Simulation summary

When InAl₃P₂SbAs in Cm is calculated with r²SCAN, the mean atomic volume is 24.3 Å³/atom.